First-principles data

At the DFT-PBEsol level, Ba2Pt3Zn6 (space group P-62m) shows a DOS within ~0.4 eV of EF of 0.398 states/eV per atom, a Voigt–Reuss–Hill shear modulus of 22.53 GPa, a VRH Young's modulus of 60.36 GPa, a C11 of 108.7 GPa, a C12 of 54.48 GPa and a C13 of 44.26 GPa.

At the DFT-r2SCAN level, a neutral molybdenum antisite on the tungsten site (Mo_W) (site 3 of 3) in orthorhombic ordered W0.5Mo0.5 (space group Amm2) (in the molybdenum-rich limit, using a cell of 36 atoms) shows a formation energy of 0.00 eV.

At the TPSS level, monoclinic ZnN6 (space group C2) (remark: doubtful: it includes the strain energy of another functional's geometry) shows a formation energy per atom of 0.49 eV per atom. Experiment gives ZnN6 (phase not stated) a formation enthalpy of 52 kcal/mol, or 0.322 eV/atom (298.15 K).

At the DFT-PBEsol level, carbon on the nitrogen site (C_N) (site 1 of 2) in monoclinic Ti8N3O (space group C2/m) (1 of 9 replaced) shows a DOS within ~0.4 eV of EF of 0.764 states/eV per atom.

According to DFT-HSE06, a neutral vacancy on the carbon sublattice (V_C) (site 2 of 6) in monoclinic TiSi2C3 (space group Cm) (cell size N_atoms = 48) has a computed largest eigenvalue gap in the neighborhood of the Fermi level of 0.853 eV, a computed highest occupied to lowest unoccupied eigenvalue gap of 0.853 eV, a total magnetization of the cell of 2 μ_B and a max. atomic spin moment ms of 0.444 μ_B.

According to PET-OMat-S (machine-learned potential), the (100) facet of monoclinic Mo10Ta (space group C2/m) (5.6 Å thick layer) has an E_surf of 3.09 J/m².

According to DFT-PBEsol, ruthenium on the tin site (Ru_Sn) (10-fold site) in hexagonal Sn3Pt2 (space group P63/mmc) (16.7% Ru substitution) has a DOS within ~0.4 eV of EF of 0.628 states/eV per atom.

At the DFT (LDA) level, orthorhombic ordered WSe0.5Te1.5 (space group Pmc21) (remark: doubtful) shows an electron effective mass m* of 0.49 m_0.

According to DFT-r2SCAN, Y3GaCu4O8 (space group C2/m) has a mixing energy relative to YCuO2 and GaCuO2 in the P63/mmc structure of 72.74 meV/atom.

According to PET-OMat-S (machine-learned potential), monoclinic CdPb2SeTe2 (space group C2/m) has a Voigt–Reuss–Hill shear modulus of 14.96 GPa, a VRH Young's modulus of 38.32 GPa, a Voigt-Reuss-Hill Poisson ratio ν_VRH of 0.281, an aggregate compressional wave velocity VP of 2.567 km s⁻¹, a vt (polycrystal) of 1.416 km s⁻¹ and a θD from elastic constants of 148.1 K.

At the DFT-HSE06 level, a neutral vacancy on the lanthanum sublattice (V_La) in tetragonal CoLa2MgC (space group P4/mmm) (30 atoms per supercell, pure elements as reference) (remark: doubtful: it includes the strain energy of another functional's geometry) shows a formation energy of 1.42 eV.

According to rMS-RPBEl, Li substituting for C in rhombohedral graphite (C) (space group R-3m) (1 in 50) has a total magnetization of the cell of 3 μ_B and a max. atomic spin moment ms of 0.447 μ_B.

At the DFT-r2SCAN level, the (10-10) facet of hexagonal Al3Au2RhHf3 (space group P-62m) (17.3 Å thick layer) shows a computed VBM–CBM gap of 0.00 eV.

According to DFT-HSE06, tetragonal ordered CdS0.2Te0.8 (space group I-4m2) has a formation energy per atom of -0.62 eV per atom.

According to DFT-HSE06, a film, in (100) orientation, of AgKF5 (roughly 13 angstroms thick, using the ordered phase's crystallographic axes) has a vacuum work function of 9.26 eV.

According to r2SCAN+D4, a neutral K-on-Rb antisite (site 2 of 2) in Rb4KI5 (space group Immm) (30-atom cell, from the pure elements) (remark: doubtful: it includes the strain energy of another functional's geometry) has a formation energy of 0.08 eV.